DFT results

Calculations on Ba2HoCu3O6 (P4/mmm) with HSE06 (remark: 4f moments left out) yield a total magnetic moment per atom of 0.0 μB per atom.

Calculations on orthorhombic Cs3Co2O5 (P2_12_12_1) with HSE06 yield a total magnetic moment per atom of 0.1 μB per atom.

Calculations on GdMgAgZn (F-43m) with PBE yield a total magnetic moment per atom of 0.0 μB per atom.

Calculations on MnVBr6 (R-3) with r2SCAN+U yield a total magnetic moment per atom of 0.8 μB per atom.

Calculations on full-Heusler TmNi2Sn with r²SCAN (remark: 4f moments left out) yield a total magnetic moment per atom of 0.0 μB per atom.

Calculations on tetragonal TiMn2Rh4Ge (P4/nmm) with r²SCAN yield a total magnetic moment per atom of 1.2 μB per atom.

Calculations on Ti2Fe4GaAs (P4/mmm) with r²SCAN yield a total magnetic moment per atom of 0.0 μB per atom.

Calculations on monoclinic Ni2GeF8 (C2/m) with r2SCAN+rVV10 yield a total magnetic moment per atom of 0.0 μB per atom.

With r2SCAN0, we obtain for tetragonal ordered Rb0.2Li0.8F (I4_1/amd) a total magnetic moment per atom of 0.0 μB per atom.

With r²SCAN, we obtain for triclinic Na3Li4Cu2Cl11 (P-1) (remark: the magnetic order is undecided) a total magnetic moment per atom of 0.1 μB per atom.

Calculations on triclinic (S2OF2)(SeF4) (P1) with r2SCAN+D3 yield a total magnetic moment per atom of 0.0 μB per atom.

With r2SCAN+rVV10, we obtain for triclinic Ca3Mn6NiAs6 (P1) a total magnetic moment per atom of 0.0 μB per atom.

Calculations on tetragonal BaCr2H4O (I4mm) with r²SCAN yield a total magnetic moment per atom of 0.0 μB per atom.

Calculations on HfMoSn4 (I4/mcm) with r²SCAN yield a total magnetic moment per atom of 0.0 μB per atom.

With PBE, we obtain for rhombohedral V3Mo3SnSi (R3) a total magnetic moment per atom of 0.0 μB per atom.

Calculations on monoclinic PbBiO2F (C2/m) with r²SCAN yield a total magnetic moment per atom of 0.0 μB per atom.

Calculations on trigonal Cs3KCdSe3 (P31c) with r2SCAN+rVV10 yield a total magnetic moment per atom of 0.0 μB per atom.

Calculations on trigonal SrGa2H2 (P-3m1) with r²SCAN yield a total magnetic moment per atom of 0.0 μB per atom.

With r²SCAN, we obtain for tetragonal Mg5In (P4/mmm) a total magnetic moment per atom of 0.0 μB per atom.

With r2SCAN+U, we obtain for La2NiFeO6 (C2/m) (remark: the magnetic order is undecided) a total magnetic moment per atom of 0.6 μB per atom.

Calculations on monoclinic RbTaB2O6 (Cm) with PBE yield a total magnetic moment per atom of 0.0 μB per atom.

With r²SCAN, we obtain for trigonal Nb2Pb2C (P-3m1) a total magnetic moment per atom of 0.0 μB per atom.

Calculations on trigonal cesium nonachlorodibismuthate with PBE yield a total magnetic moment per atom of 0.0 μB per atom.

With r²SCAN, we obtain for rhombohedral CsS3I (R3m) a total magnetic moment per atom of 0.0 μB per atom.

Calculations on tetragonal CsCrF3 (I4/mcm) with r²SCAN yield a total magnetic moment per atom of 0.0 μB per atom.

With r²SCAN, we obtain for cubic Na2CdSn (F-43m) a total magnetic moment per atom of 0.0 μB per atom.

Calculations on monoclinic KCo2F6 (P2_1/m) with r2SCAN+U yield a total magnetic moment per atom of 0.1 μB per atom.

Calculations on tetragonal cobalt(IV) fluoride (CoF4) (I4_1md) with r2SCAN+U (remark: the magnetic order is undecided) yield a total magnetic moment per atom of 0.2 μB per atom.

Calculations on orthorhombic YMg2Ga (Cmcm) with r²SCAN yield a total magnetic moment per atom of 0.1 μB per atom.

Calculations on orthorhombic Co2BO4 (Imma) with r2SCAN+U yield a total magnetic moment per atom of 1.0 μB per atom.

With HSE06+D3, we obtain for trigonal Cu2ZrCl6 (P-3) a total magnetic moment per atom of 0.0 μB per atom.

With r²SCAN, we obtain for ZnMoO4 (I41/a) a total magnetic moment per atom of 0.0 μB per atom.